Calculated properties

| formula | space group | system | method | result |
|---|---|---|---|---|
| IrLaCa2Ba | P4/mmm | fixed BaCa2LaNi cell | DFT-r2SCAN | ρλ product along [001] 24.95 10⁻¹⁶ Ω m² |
| IrY | P6_3/mmc | - | DFT-PBEsol | ρλ product along [001] 5.858 10⁻¹⁶ Ω m²; VRH Poisson's ratio 0.349; polycrystalline P-wave velocity 4.034 km s⁻¹; transverse sound velocity vt of the polycrystalline aggregate 1.943 km s⁻¹; θD from the mean sound velocity 231.1 K |
| Al4Cu | R-3m | - | DFT-PBEsol | ρλ product along [001] 8.150 10⁻¹⁶ Ω m² |
| Ag3YMg2 | P4/mmm | - | DFT-r2SCAN | ρλ product along [001] 12.63 10⁻¹⁶ Ω m² |
| Cd4PdSr | P-6m2 | fixed SrPdAg4 cell | DFT-r2SCAN | ρλ product along [001] 8.881 10⁻¹⁶ Ω m² |
| ZnAu2Ag3 | P4/mmm | fixed Mg3Au2Zn cell | DFT-PBEsol | ρλ product along [001] 10.16 10⁻¹⁶ Ω m² |
| NbNiSi | I4/mmm | on the lattice of ZrNiSi | DFT-PBEsol | ρλ product along [001] 10.40 10⁻¹⁶ Ω m² |
| Ga2IrRuLu | I-4m2 | fixed LaRuIrGa2 cell | DFT-r2SCAN | ρλ product along [001] 87.39 10⁻¹⁶ Ω m² |
| Sn2AsS | R-3m | - | DFT-r2SCAN | ρλ product along [001] 13.77 10⁻¹⁶ Ω m² |
| SrZn2Ag3 | P6/mmm | on the lattice of SrMg2Ag3 | DFT-r2SCAN | ρλ product along [001] 9.609 10⁻¹⁶ Ω m² |
| ZnNb2Ta3 | P4/mmm | - | DFT-r2SCAN | ρλ product along [001] 17.65 10⁻¹⁶ Ω m² |
| SnIn2Ni2Sb | P-4m2 | - | DFT-r2SCAN | ρλ product along [001] 19.06 10⁻¹⁶ Ω m² |
| Ir2CaSiP | I4mm | - | DFT-r2SCAN | ρλ product along [001] 16.79 10⁻¹⁶ Ω m² |
| InAgAu | P4/nmm | - | DFT-PBEsol | ρλ product along [001] 12.36 10⁻¹⁶ Ω m² |
| NbPdGe | P-6m2 | - | DFT-PBEsol | ρλ product along [001] 9.475 10⁻¹⁶ Ω m² |
| Y3SbTe2 | P-3m1 | fixed In3SbTe2 cell | DFT-PBEsol | ρλ product along [001] 16.25 10⁻¹⁶ Ω m² |